Relaxed structures from a DFT study of SiH2CH3 adsorbed on Ni/Si-terminated NiSi(111) precovered with 7.8 Ni per nm²

They can include metastable forms and reference structures, such as a clean host or a free molecule. Learned potentials proposed many of the starting structures, and made any amorphous part.

A slab (CH5Ni51Si49), relaxed in rev-vdW-DF2 with the first 51 atoms held:
106
Lattice="12.2077 0 0 -3.6401 9.4845 0 0 0 27.5" pbc="T T F"
Si 10.925 0.632 6
Si 5.643 3.794 6
Si 0.36 6.955 6
Ni 10.224 2.833 6.214
Ni 4.942 5.995 6.214
Ni -0.341 9.156 6.214
Si 5.426 0.475 6.349
Si 0.144 3.637 6.349
Si 7.069 6.798 6.349
Si 1.746 1.488 6.425
Si 8.671 4.65 6.425
Si 3.389 7.811 6.425
Ni 3.874 2.291 6.56
Ni -1.409 5.453 6.56
Ni 5.516 8.614 6.56
Si 8.455 1.331 6.774
Si 3.172 4.492 6.774
Si -2.11 7.654 6.774
Ni 6.365 2.25 7.511
Ni 1.083 5.412 7.511
Ni 8.008 8.573 7.511
Ni -0.119 1.743 7.78
Ni 6.806 4.905 7.78
Ni 1.523 8.066 7.78
Si 9.998 2.662 8.517
Si 4.716 5.824 8.517
Si -0.567 8.985 8.517
Ni 2.372 1.702 8.731
Ni 9.297 4.863 8.731
Ni 4.015 8.025 8.731
Si 6.102 0.357 8.942
Si 4.499 2.505 8.866
Si 0.82 3.518 8.942
Si -0.783 5.667 8.866
Si 7.745 6.68 8.942
Si 6.142 8.828 8.866
Ni 8.229 1.16 9.077
Ni 2.947 4.321 9.077
Ni -2.336 7.483 9.077
Si 0.603 0.2 9.291
Si 7.528 3.361 9.291
Si 2.246 6.522 9.291
Ni 10.721 1.119 10.028
Ni 5.438 4.28 10.028
Ni 0.156 7.441 10.028
Ni 4.236 0.612 10.296
Ni -1.046 3.773 10.296
Ni 5.879 6.934 10.296
Si 2.147 1.531 11.033
Si 9.072 4.692 11.033
Si 3.789 7.854 11.033
Ni 6.73 0.565 11.274
Ni 1.442 3.74 11.259
Ni 8.362 6.901 11.254
Si 8.864 1.369 11.45
Si 5.23 2.389 11.413
Si -0.095 5.545 11.393
Si -1.71 7.69 11.443
Si 6.829 8.709 11.45
Si 3.593 4.484 11.462
Ni 0.405 0.04 11.63
Ni 7.34 3.204 11.648
Ni 2.045 6.328 11.554
Si -0.331 2.24 11.805
Si 6.589 5.39 11.777
Si 1.29 8.538 11.79
Ni 4.509 6.297 12.489
Ni 9.795 3.131 12.578
Ni -0.798 9.448 12.583
Ni 3.381 2.52 12.683
Ni -1.93 5.722 12.729
Ni 4.959 8.899 12.821
Si 8.06 6.552 13.537
Si 6.463 0.204 13.58
Si 1.239 3.501 13.578
Ni 0.508 5.659 13.608
Ni 5.826 2.426 13.662
Ni 7.452 8.798 13.68
Si 2.626 6.434 13.836
Ni 6.359 4.962 13.937
Si 9.668 1.061 14.016
Ni -0.452 1.948 14.024
Ni 1.12 8.186 13.986
Si 0.968 0.203 14.098
Si 7.898 3.296 14.094
Si -0.972 7.323 14.065
Si 5.788 7.334 14.335
Si 4.192 1 14.384
Si -1.085 4.222 14.417
Si 4.161 3.709 14.529
Ni 2.228 2.054 14.888
Ni 9.06 5.099 14.853
Ni 3.651 8.149 15.018
Ni 7.745 1.243 15.079
Ni 4.416 5.806 15.102
Ni -2.911 7.616 15.071
Ni 2.217 4.709 15.31
Ni -0.92 9.129 15.336
Ni 9.685 2.803 15.376
H 2.717 8.087 16.43
H 1.695 5.843 16.656
Si 3.117 6.532 16.735
C 3.675 6.499 18.528
H 4.609 7.068 18.64
H 3.859 5.461 18.84
H 2.913 6.935 19.19

A slab (CH5Ni51Si49), relaxed in rev-vdW-DF2 with the first 51 atoms held:
106
Lattice="12.2077 0 0 -3.6401 9.4845 0 0 0 27.5" pbc="T T F"
Si 10.925 0.632 6
Si 5.643 3.794 6
Si 0.36 6.955 6
Ni 10.224 2.833 6.214
Ni 4.942 5.995 6.214
Ni -0.341 9.156 6.214
Si 5.426 0.475 6.349
Si 0.144 3.637 6.349
Si 7.069 6.798 6.349
Si 1.746 1.488 6.425
Si 8.671 4.65 6.425
Si 3.389 7.811 6.425
Ni 3.874 2.291 6.56
Ni -1.409 5.453 6.56
Ni 5.516 8.614 6.56
Si 8.455 1.331 6.774
Si 3.172 4.492 6.774
Si -2.11 7.654 6.774
Ni 6.365 2.25 7.511
Ni 1.083 5.412 7.511
Ni 8.008 8.573 7.511
Ni -0.119 1.743 7.78
Ni 6.806 4.905 7.78
Ni 1.523 8.066 7.78
Si 9.998 2.662 8.517
Si 4.716 5.824 8.517
Si -0.567 8.985 8.517
Ni 2.372 1.702 8.731
Ni 9.297 4.863 8.731
Ni 4.015 8.025 8.731
Si 6.102 0.357 8.942
Si 4.499 2.505 8.866
Si 0.82 3.518 8.942
Si -0.783 5.667 8.866
Si 7.745 6.68 8.942
Si 6.142 8.828 8.866
Ni 8.229 1.16 9.077
Ni 2.947 4.321 9.077
Ni -2.336 7.483 9.077
Si 0.603 0.2 9.291
Si 7.528 3.361 9.291
Si 2.246 6.522 9.291
Ni 10.721 1.119 10.028
Ni 5.438 4.28 10.028
Ni 0.156 7.441 10.028
Ni 4.236 0.612 10.296
Ni -1.046 3.773 10.296
Ni 5.879 6.934 10.296
Si 2.147 1.531 11.033
Si 9.072 4.692 11.033
Si 3.789 7.854 11.033
Ni 6.729 0.571 11.239
Ni 1.445 3.741 11.238
Ni 8.37 6.896 11.239
Si 8.864 1.37 11.444
Si 5.214 2.386 11.419
Si 3.585 4.536 11.438
Si -0.078 5.556 11.412
Si 6.849 8.707 11.415
Si -1.694 7.673 11.463
Ni 0.41 0.024 11.599
Ni 7.334 3.203 11.63
Ni 2.05 6.364 11.627
Si -0.358 2.225 11.788
Si 6.568 5.397 11.798
Si 1.287 8.552 11.793
Ni 9.762 3.14 12.591
Ni 4.482 6.302 12.585
Ni -0.81 9.47 12.567
Ni 3.348 2.571 12.728
Ni -1.909 5.727 12.734
Ni 5.002 8.881 12.728
Si 6.444 0.251 13.518
Si 1.196 3.4 13.514
Si 8.096 6.6 13.516
Ni 0.552 5.596 13.645
Ni 5.791 2.485 13.676
Ni 7.436 8.811 13.661
Si 0.953 0.158 14
Si 9.598 1.009 14.045
Ni -0.52 1.897 13.987
Si 4.304 4.194 14.034
Ni 6.412 5.068 14.007
Ni 1.073 8.18 13.985
Si 7.867 3.327 14.101
Si 2.592 6.451 14.106
Si 4.173 0.992 14.297
Si -1.086 4.176 14.397
Si -0.95 7.089 14.383
Si 5.819 7.364 14.411
Ni 9.074 5.117 14.832
Ni 3.757 8.253 14.836
Ni 2.158 1.968 14.926
Ni 7.664 1.28 15.084
Ni 9.258 7.644 15.099
Ni 2.383 4.404 15.164
Ni 9.653 2.788 15.35
Ni -0.925 9.119 15.294
Ni 4.38 5.95 15.369
H 2.153 2.909 16.229
Si 2.023 1.031 16.955
H 11.738 0.857 17.074
C 0.345 0.994 17.8
H 3.063 1.247 18.016
H 0.174 1.931 18.352
H 0.319 0.165 18.525

A slab (CH5Ni51Si49), relaxed in rev-vdW-DF2 with the first 51 atoms held:
106
Lattice="12.2077 0 0 -3.6401 9.4845 0 0 0 27.5" pbc="T T F"
Si 10.925 0.632 6
Si 5.643 3.794 6
Si 0.36 6.955 6
Ni 10.224 2.833 6.214
Ni 4.942 5.995 6.214
Ni -0.341 9.156 6.214
Si 5.426 0.475 6.349
Si 0.144 3.637 6.349
Si 7.069 6.798 6.349
Si 1.746 1.488 6.425
Si 8.671 4.65 6.425
Si 3.389 7.811 6.425
Ni 3.874 2.291 6.56
Ni -1.409 5.453 6.56
Ni 5.516 8.614 6.56
Si 8.455 1.331 6.774
Si 3.172 4.492 6.774
Si -2.11 7.654 6.774
Ni 6.365 2.25 7.511
Ni 1.083 5.412 7.511
Ni 8.008 8.573 7.511
Ni -0.119 1.743 7.78
Ni 6.806 4.905 7.78
Ni 1.523 8.066 7.78
Si 9.998 2.662 8.517
Si 4.716 5.824 8.517
Si -0.567 8.985 8.517
Ni 2.372 1.702 8.731
Ni 9.297 4.863 8.731
Ni 4.015 8.025 8.731
Si 6.102 0.357 8.942
Si 4.499 2.505 8.866
Si 0.82 3.518 8.942
Si -0.783 5.667 8.866
Si 7.745 6.68 8.942
Si 6.142 8.828 8.866
Ni 8.229 1.16 9.077
Ni 2.947 4.321 9.077
Ni -2.336 7.483 9.077
Si 0.603 0.2 9.291
Si 7.528 3.361 9.291
Si 2.246 6.522 9.291
Ni 10.721 1.119 10.028
Ni 5.438 4.28 10.028
Ni 0.156 7.441 10.028
Ni 4.236 0.612 10.296
Ni -1.046 3.773 10.296
Ni 5.879 6.934 10.296
Si 2.147 1.531 11.033
Si 9.072 4.692 11.033
Si 3.789 7.854 11.033
Ni 6.726 0.573 11.237
Ni 1.438 3.734 11.243
Ni 8.382 6.903 11.229
Si 8.861 1.366 11.441
Si 5.205 2.383 11.425
Si 3.569 4.549 11.41
Si -0.064 5.546 11.415
Si 6.861 8.711 11.418
Si -1.689 7.691 11.453
Ni 0.417 0.037 11.626
Ni 7.328 3.206 11.626
Ni 2.047 6.373 11.612
Si -0.363 2.229 11.799
Si 6.588 5.402 11.785
Si 1.281 8.558 11.791
Ni 9.751 3.133 12.583
Ni 4.499 6.312 12.599
Ni -0.808 9.466 12.603
Ni 3.342 2.571 12.74
Ni -1.904 5.709 12.726
Ni 5.011 8.882 12.717
Si 6.439 0.286 13.518
Si 1.167 3.393 13.537
Si 8.115 6.62 13.502
Ni 5.783 2.5 13.675
Ni 0.54 5.611 13.663
Ni 7.456 8.823 13.672
Si 4.341 4.262 13.875
Ni -0.545 1.904 14.003
Ni 6.447 5.087 13.994
Ni 1.122 8.229 13.993
Si 0.955 0.197 14.114
Si 9.581 1 14.059
Si 7.863 3.308 14.092
Si 2.583 6.488 14.071
Si -0.953 7.303 14.069
Si 4.161 1.047 14.407
Si -1.108 4.182 14.401
Si 5.857 7.377 14.445
Ni 9.043 5.102 14.816
Ni 3.784 8.263 14.806
Ni 2.127 1.965 14.948
Ni 7.649 1.28 15.107
Ni 2.431 4.436 15.109
Ni -2.895 7.618 15.091
Ni 4.387 5.921 15.344
Ni 9.638 2.787 15.367
Ni -0.906 9.1 15.351
H 2.455 3.224 16.222
Si 3.777 4.385 16.917
H 4.75 3.269 17.153
H 2.29 5.692 18.443
C 3.078 4.939 18.574
H 2.667 4.077 19.121
H 3.885 5.378 19.181

A slab (CH5Ni51Si49), relaxed in rev-vdW-DF2 with the first 51 atoms held:
106
Lattice="12.2077 0 0 -3.6401 9.4845 0 0 0 27.5" pbc="T T F"
Si 10.925 0.632 6
Si 5.643 3.794 6
Si 0.36 6.955 6
Ni 10.224 2.833 6.214
Ni 4.942 5.995 6.214
Ni -0.341 9.156 6.214
Si 5.426 0.475 6.349
Si 0.144 3.637 6.349
Si 7.069 6.798 6.349
Si 1.746 1.488 6.425
Si 8.671 4.65 6.425
Si 3.389 7.811 6.425
Ni 3.874 2.291 6.56
Ni -1.409 5.453 6.56
Ni 5.516 8.614 6.56
Si 8.455 1.331 6.774
Si 3.172 4.492 6.774
Si -2.11 7.654 6.774
Ni 6.365 2.25 7.511
Ni 1.083 5.412 7.511
Ni 8.008 8.573 7.511
Ni -0.119 1.743 7.78
Ni 6.806 4.905 7.78
Ni 1.523 8.066 7.78
Si 9.998 2.662 8.517
Si 4.716 5.824 8.517
Si -0.567 8.985 8.517
Ni 2.372 1.702 8.731
Ni 9.297 4.863 8.731
Ni 4.015 8.025 8.731
Si 6.102 0.357 8.942
Si 4.499 2.505 8.866
Si 0.82 3.518 8.942
Si -0.783 5.667 8.866
Si 7.745 6.68 8.942
Si 6.142 8.828 8.866
Ni 8.229 1.16 9.077
Ni 2.947 4.321 9.077
Ni -2.336 7.483 9.077
Si 0.603 0.2 9.291
Si 7.528 3.361 9.291
Si 2.246 6.522 9.291
Ni 10.721 1.119 10.028
Ni 5.438 4.28 10.028
Ni 0.156 7.441 10.028
Ni 4.236 0.612 10.296
Ni -1.046 3.773 10.296
Ni 5.879 6.934 10.296
Si 2.147 1.531 11.033
Si 9.072 4.692 11.033
Si 3.789 7.854 11.033
Ni 6.726 0.573 11.243
Ni 1.446 3.733 11.24
Ni 8.364 6.898 11.257
Si 5.202 2.384 11.405
Si 3.582 4.53 11.448
Si -0.073 5.548 11.425
Si -1.701 7.692 11.44
Si 6.848 8.718 11.405
Si 8.875 1.343 11.468
Ni 0.409 0.041 11.626
Ni 7.333 3.176 11.583
Ni 2.051 6.36 11.63
Si -0.356 2.228 11.79
Si 6.56 5.38 11.794
Si 1.293 8.557 11.799
Ni 9.761 3.151 12.548
Ni 4.479 6.298 12.596
Ni -0.791 9.461 12.575
Ni 3.36 2.556 12.725
Ni -1.941 5.73 12.748
Ni 5.023 8.88 12.728
Si 6.463 0.273 13.525
Si 1.148 3.405 13.519
Si 8.127 6.515 13.542
Ni 5.797 2.476 13.644
Ni 7.496 8.723 13.627
Ni 0.504 5.639 13.681
Si 7.879 3.305 13.946
Ni -0.572 1.836 13.974
Ni 6.399 5.042 14
Si -0.969 7.362 14.026
Ni 1.135 8.229 14.009
Si 0.958 0.128 14.094
Si 4.314 4.143 14.072
Si 2.583 6.489 14.102
Si -1.13 4.158 14.319
Si 4.179 1.038 14.409
Si 5.846 7.323 14.396
Si 9.623 0.661 14.452
Ni 2.118 1.933 14.837
Ni 3.813 8.281 14.837
Ni 9.043 5.087 15.014
Ni 7.623 1.324 15.122
Ni 2.369 4.438 15.082
Ni -2.891 7.553 15.149
Ni 9.635 2.726 15.208
Ni 4.365 5.943 15.346
Ni -0.901 9.115 15.364
H 9.151 6.213 16.15
Si 8.469 3.77 16.794
H 6.985 3.74 17.023
H 10.396 3.924 18.384
C 9.303 3.873 18.478
H 8.95 4.773 19.007
H 9.036 2.995 19.086

A slab (CH5Ni51Si49), relaxed in rev-vdW-DF2 with the first 51 atoms held:
106
Lattice="12.2077 0 0 -3.6401 9.4845 0 0 0 27.5" pbc="T T F"
Si 10.925 0.632 6
Si 5.643 3.794 6
Si 0.36 6.955 6
Ni 10.224 2.833 6.214
Ni 4.942 5.995 6.214
Ni -0.341 9.156 6.214
Si 5.426 0.475 6.349
Si 0.144 3.637 6.349
Si 7.069 6.798 6.349
Si 1.746 1.488 6.425
Si 8.671 4.65 6.425
Si 3.389 7.811 6.425
Ni 3.874 2.291 6.56
Ni -1.409 5.453 6.56
Ni 5.516 8.614 6.56
Si 8.455 1.331 6.774
Si 3.172 4.492 6.774
Si -2.11 7.654 6.774
Ni 6.365 2.25 7.511
Ni 1.083 5.412 7.511
Ni 8.008 8.573 7.511
Ni -0.119 1.743 7.78
Ni 6.806 4.905 7.78
Ni 1.523 8.066 7.78
Si 9.998 2.662 8.517
Si 4.716 5.824 8.517
Si -0.567 8.985 8.517
Ni 2.372 1.702 8.731
Ni 9.297 4.863 8.731
Ni 4.015 8.025 8.731
Si 6.102 0.357 8.942
Si 4.499 2.505 8.866
Si 0.82 3.518 8.942
Si -0.783 5.667 8.866
Si 7.745 6.68 8.942
Si 6.142 8.828 8.866
Ni 8.229 1.16 9.077
Ni 2.947 4.321 9.077
Ni -2.336 7.483 9.077
Si 0.603 0.2 9.291
Si 7.528 3.361 9.291
Si 2.246 6.522 9.291
Ni 10.721 1.119 10.028
Ni 5.438 4.28 10.028
Ni 0.156 7.441 10.028
Ni 4.236 0.612 10.296
Ni -1.046 3.773 10.296
Ni 5.879 6.934 10.296
Si 2.147 1.531 11.033
Si 9.072 4.692 11.033
Si 3.789 7.854 11.033
Ni 6.725 0.578 11.232
Ni 1.446 3.735 11.234
Ni 8.378 6.901 11.234
Si 8.861 1.373 11.432
Si 5.201 2.387 11.424
Si 3.58 4.547 11.441
Si -0.062 5.545 11.42
Si -1.695 7.691 11.439
Si 6.858 8.712 11.408
Ni 0.414 0.041 11.621
Ni 7.331 3.206 11.623
Ni 2.055 6.37 11.623
Si -0.357 2.232 11.793
Si 6.569 5.4 11.787
Si 1.285 8.555 11.788
Ni 9.762 3.131 12.581
Ni -0.803 9.462 12.588
Ni 3.346 2.578 12.742
Ni -1.91 5.713 12.726
Ni 4.467 6.311 12.652
Ni 5.007 8.893 12.708
Si 6.429 0.3 13.505
Si 1.162 3.431 13.514
Si 8.105 6.604 13.509
Ni 5.789 2.507 13.673
Ni 0.511 5.639 13.679
Ni 7.455 8.822 13.653
Si 9.601 1.014 14.041
Ni -0.519 1.908 14.001
Si 4.312 4.229 13.988
Ni 6.424 5.077 13.987
Si -0.967 7.341 14.036
Ni 1.123 8.239 13.993
Si 0.949 0.158 14.088
Si 7.87 3.322 14.081
Si 2.557 6.484 14.116
Si 4.164 1.048 14.396
Si -1.108 4.189 14.411
Si 5.859 7.393 14.393
Ni 2.103 1.927 14.844
Ni 9.048 5.105 14.83
Ni 3.768 8.277 14.78
Ni 7.668 1.286 15.077
Ni 2.344 4.423 15.139
Ni -2.897 7.612 15.094
Ni 9.64 2.79 15.362
Ni 4.433 5.997 15.397
Ni -0.909 9.107 15.362
Si 3.902 4.278 16.672
H 2.318 4.251 16.907
H 4.43 5.785 17.048
H 5.864 3.016 17.437
H 4.371 2.041 17.61
C 4.805 3.043 17.735
H 4.742 3.335 18.794
